DFT results

Q: What does r2SCAN+D3(BJ) give for an In_Zn⁰ center in rhombohedral In₂ZnS₄ (No. 160) (28 atoms/cell)?
A: The mean outward NN displacement Δr around the defect is 0.103 Å and the largest displacement of a host atom is 0.138 Å.

Task: estimate the LDA result for a sheet of WMoS4 (Pmmn) (1 layer).
Answer: VBM depth below vacuum 6.06 eV

Task: estimate the LDA result for NiPdSi₂ (No. 11).
Answer: electronic DOS in a window of about ±0.4 eV centered on the Fermi energy 0.321 states/eV per atom

Q: What does r2SCAN+rVV10 give for AlNiY (No. 189)?
A: The electronic DOS in a window of about ±0.4 eV centered on the Fermi energy is 0.692 states/eV per atom.

Task: estimate the r²SCAN result for the (112̄0) face of SnCuAuAg (No. 156) (4.2 Å thick) (remark: doubtful: it includes the strain energy of another functional's geometry).
Answer: specific surface energy 0.78 J/m²

Q: What does LDA give for K2SnO3 (Pnma)?
A: The hole eff. mass (directional harmonic avg.) is 3.295 m0.

Q: What does GGA-PBE give for Ta₂ZrSi₆ (No. 21)?
A: The cell volume per atom is 15.3 Å3/atom.

Task: estimate the WC result for the (100) surface of PtNiGeSi (Pmn21) (10.7 Å film) (remark: doubtful: it includes the strain energy of another functional's geometry).
Answer: specific surface energy 1.81 J/m²

Task: estimate the GGA-PBE result for Ti₄Pb₂CaSrO₁₂ (No. 139) (remark: doubtful).
Answer: hole eff. mass (directional harmonic avg.) 1.488 m0

Task: estimate the PBE+D3(BJ) result for the (112̄0) face of ZnMgSSe (No. 160) (4.0 Å thick).
Answer: VBM depth below vacuum 6.12 eV

Q: What does GGA-PBEsol give for Y2In2AlGa3O12 (R3)?
A: The hole eff. mass (directional harmonic avg.) is 1.900 m0 and the mixing enthalpy with respect to R3 YInGa₂O₆ and R3 YInAl₂O₆ is -0.051 meV atom⁻¹.

Q: What does LDA give for a free-standing 2D crystal of Ti₂Te₂P (No. 166) (thickness 1 layer)?
A: The E_vac − EF is 5.13 eV.

Task: estimate the SCAN result for Hf3Ti3Cr2N8 (Immm).
Answer: magnetic moment 0.34 μB per atom

Q: What does LDA give for spinel CuCo₂S₄ (remark: doubtful: it includes the strain energy of another functional's geometry)?
A: The formation energy per atom is -0.64 eV atom⁻¹.

Task: estimate the GGA-PBE result for a Zn_Al center in ordered Ga₀.₅Al₀.₅N (No. 26) (1 out of 8).
Answer: lattice parameter a 3.185 Å, length of lattice vector b 5.503 Å, length of lattice vector c 5.166 Å, average distance from the dopant site to its 4 nearest neighbors 2.026 Å and volumetric strain based on volume per atom 1.027 %

Q: What does GGA-PBEsol give for SnAl₄SiO₁₀ (No. 38)?
A: The polycrystalline shear wave velocity is 4.755 km/s and the Debye temperature from elastic constants is 729.5 K.

Q: What does GGA-PBE give for a Ge_As center in Rb₃As (No. 194) (1 out of 6) (remark: doubtful)?
A: The electronic DOS in a window of about ±0.4 eV centered on the Fermi energy is 0.336 states/eV per atom.

Q: What does r²SCAN give for FeHf₃Sc₃Te₂ (No. 38)?
A: The calculated energy band gap is 0.00 eV.

Task: estimate the rev-vdW-DF2 result for a free-standing 2D crystal of orthorhombic GeS (layer count 2).
Answer: average nearest-neighbour interatomic distance 2.435 Å, thickness between the outermost atoms 7.906 Å and mean layer spacing 5.288 Å

Q: What does r²SCAN give for beta-CdH₂O₂?
A: The hole eff. mass (directional harmonic avg.) is 1.138 m0.

Q: What does r²SCAN give for a v_Mg⁰ center (site 2 of 2) in ordered Mg₀.₇₅Cd₀.₂₅F₂ (No. 10) (relative to the pure elements, supercell of 24 atoms)?
A: The formation energy is 14.03 eV.

Q: What does revPBE give for the (101) face of Bi₂O₂Se (No. 139) (11.2 Å thick) (remark: doubtful: it includes the strain energy of another functional's geometry)?
A: The specific surface energy is 0.21 J/m².

Q: What does LDA give for a neutral Ag-on-Au antisite in AuAg3 (Cmmm) (32-atom cell, Au-rich) (remark: doubtful)?
A: The formation energy is 0.17 eV.

Q: What does GGA-PBE give for a v_Hf⁰ center in TiZrHf₂O₈ (No. 111) (24 atoms/cell) (remark: doubtful)?
A: The largest local spin magnetic moment μ_spin is 0.492 μB.